Computed values

compound  symmetry  case  functional  remark  result
ordered TaMoS1.5Se2.5  P3m1, No. 156  -  SCAN  -  density of states within about 0.4 eV of the Fermi energy 0.358 states/eV per atom
L12 TiPt3  Pm-3m  -  DFT (LDA)  -  density of states within about 0.4 eV of the Fermi energy 0.779 states/eV per atom
Mn5Co6Ge  Immm, No. 71  neutral germanium-on-manganese antisite (site 2 of 3), 24-atom cell  DFT-r2SCAN  -  density of states within about 0.4 eV of the Fermi energy 0.620 states/eV per atom; degree of spin polarisation around EF 48.61 %; total magnetization of the cell 39.08 Bohr magnetons; largest single-site spin moment (m_max) 3.173 Bohr magnetons
ordered Hf0.25Zr0.75N  P-6m2, No. 187  lead dopant on a hafnium site, 1 in 4  DFT-r2SCAN  -  density of states within about 0.4 eV of the Fermi energy 0.263 states/eV per atom
WPt3  Pmmn  neutral W-on-Pt antisite (site 2 of 2), 32-atom cell  r2SCAN+SOC  -  density of states within about 0.4 eV of the Fermi energy 0.599 states/eV per atom
Zr6AgIn  Pm-3, No. 200  -  SCAN+rVV10  -  density of states within about 0.4 eV of the Fermi energy 0.911 states/eV per atom
Ca2CoNi3As4  P-4m2, No. 115  neutral nickel self-interstitial, 30-atom cell  DFT-PBEsol  -  density of states within about 0.4 eV of the Fermi energy 0.560 states/eV per atom; degree of spin polarisation around EF -12.70 %; total magnetization of the cell 3.828 Bohr magnetons; largest single-site spin moment (m_max) 0.936 Bohr magnetons
NpTe  Pm-3m  P substituting for Te, 1 in 16  DFT (LDA)  -  density of states within about 0.4 eV of the Fermi energy 3.065 states/eV per atom; degree of spin polarisation around EF 84.63 %; total magnetization of the cell 73.24 Bohr magnetons; largest single-site spin moment (m_max) 3.960 Bohr magnetons
TiNi9Sb2  P4/mmm  neutral Ti vacancy, 48-atom cell  DFT-PBEsol  doubtful: the average over energy may be far from the value at the Fermi level itself, and can even change the other way  density of states within about 0.4 eV of the Fermi energy 0.699 states/eV per atom
ordered Sn0.1875Ge0.1875Si0.625  Cm, No. 8  gallium dopant on a germanium site (site 1 of 3), 1 in 6  DFT-PBEsol  -  density of states within about 0.4 eV of the Fermi energy 0.104 states/eV per atom
V3W4C2N5  P3m1, No. 156  silicon dopant on a carbon site (site 1 of 2), 16.7% Si  DFT-PBEsol  -  density of states within about 0.4 eV of the Fermi energy 0.308 states/eV per atom
TiNbCo5Al  Pmm2, No. 25  neutral niobium-on-titanium antisite, 32-atom cell  DFT-PBEsol  -  density of states within about 0.4 eV of the Fermi energy 0.811 states/eV per atom
Sc3Ni8Sn  Cm, No. 8  neutral missing nickel atom (site 1 of 4), 36-atom cell  DFT-r2SCAN  -  density of states within about 0.4 eV of the Fermi energy 0.831 states/eV per atom
ordered Sn0.25Si0.75  C2/m, No. 12  -  r2SCAN+rVV10  -  density of states within about 0.4 eV of the Fermi energy 0.167 states/eV per atom
YRhAl5  P4/mmm, No. 123  cadmium dopant on an aluminum site (12-fold site), 2.5% Cd  DFT-PBEsol  doubtful: the k-mesh, or the interpolation on it, may be too coarse  density of states within about 0.4 eV of the Fermi energy 0.263 states/eV per atom
Ba2SrRuO6  R-3, No. 148  sulfur dopant on an oxygen site, 1 in 18  DFT-HSE06  not the ground state  density of states within about 0.4 eV of the Fermi energy 0.014 states/eV per atom; total magnetization of the cell 6 Bohr magnetons; largest single-site spin moment (m_max) 1.181 Bohr magnetons
ordered Zr0.5Ti0.5Se1.5Te0.5  P3m1, No. 156  neutral tellurium-on-titanium antisite, 54-atom cell  rVV10  -  density of states within about 0.4 eV of the Fermi energy 0.321 states/eV per atom
ordered CaGa0.5Al0.5  Cmcm, No. 63  indium dopant on an aluminum site, 1 in 8  r2SCAN+SOC  -  density of states within about 0.4 eV of the Fermi energy 0.561 states/eV per atom
PtAu2  I4/mmm, No. 139  neutral platinum self-interstitial, 27-atom cell  DFT-PBEsol  doubtful  density of states within about 0.4 eV of the Fermi energy 0.535 states/eV per atom
LaIrIn4  Pmma, No. 51  -  DFT-HSE06  -  density of states within about 0.4 eV of the Fermi energy 0.312 states/eV per atom
Hf2TiN2  C2/m, No. 12  oxygen dopant on a nitrogen site (next to 5 Hf and 1 Ti), 1 in 12  DFT-PBEsol  -  density of states within about 0.4 eV of the Fermi energy 0.451 states/eV per atom
ZrIr4Sn6  I-42m, No. 121  -  DFT-PBEsol  -  density of states within about 0.4 eV of the Fermi energy 0.442 states/eV per atom
Sr2Pt4Ga3As  C222, No. 21  cobalt dopant on a platinum site (site 1 of 3), 1 in 12  DFT-r2SCAN  doubtful: the cells may differ in a second way, such as a distortion that only some of them made, so their differences needn't come from the stated change  density of states within about 0.4 eV of the Fermi energy 0.387 states/eV per atom
CoRh2Pd12  C2/m, No. 12  -  DFT-PBEsol  doubtful: it relaxed to a cell whose proportions differ from the given one's by over 8%  density of states within about 0.4 eV of the Fermi energy 1.538 states/eV per atom; degree of spin polarisation around EF -9.43 %; largest single-site spin moment (m_max) 2.112 Bohr magnetons; alloy formation enthalpy from the R-3m parent compounds RhPd4 and CoPd4 4.334 meV atom⁻¹